| crystal | symmetry | case | theory | remark | energy of formation [eV per atom] | measured |
|---|---|---|---|---|---|---|
| orthorhombic SrAu2GeTe4 | No. 23 | - | PBEsol | - | -0.41 | - |
| tetragonal Pt3Ni3GeSi5 | No. 99 | - | PET-OMat-S (machine-learned potential) | - | -0.43 | - |
| α-Cd3P2 | - | - | MACE-MPA-0 (machine-learned potential) | - | -0.07 | formation enthalpy -27.4 kcal/mol (298 K) |
| tetragonal InGaAlTe4 | No. 81 | P-4 order with 67% unlike pairs | r²SCAN | doubtful: it includes the strain energy of another functional's geometry | -0.38 | - |
| LiAgGa2Se4 | I-4 | - | r²SCAN | - | -0.80 | - |
| TlInAl2Po4 | P4/nbm | - | r²SCAN | - | -0.32 | - |
| cubic MnRhPdGa | No. 216 | - | RPA@PBEsol | doubtful: it includes the strain energy of another functional's geometry | -0.60 | - |
| tetragonal TiGe2 | No. 139 | - | LDA | - | -0.30 | - |
| trigonal SrCd3Au4 | No. 156 | - | MS-PBEl | - | -0.31 | - |
| trigonal La2Pd2ZnCd | No. 164 | - | HSE06 | doubtful: it includes the strain energy of another functional's geometry | -0.72 | - |
| tetragonal MgAu8 | No. 139 | - | LDA | doubtful: it includes the strain energy of another functional's geometry | -0.19 | - |
| tetragonal CdGa2GeAs4 | No. 121 | - | PET-OMat-S+D3(BJ) (machine-learned potential) | - | -0.14 | - |
| trigonal Na2TcF6 | No. 164 | - | RPA@r2SCAN | - | -2.44 | - |
| orthorhombic La2Fe4AsPN2 | No. 38 | spins ferromagnetic | HSE06 | doubtful: it relaxed to a cell whose proportions differ from the given one's by over 8% | -0.85 | - |
| rhombohedral CsInCl3 | No. 148 | - | r²SCAN | - | -1.71 | - |
| orthorhombic In4P2BiSb | No. 25 | - | PET-OMat-S (machine-learned potential) | - | -0.08 | - |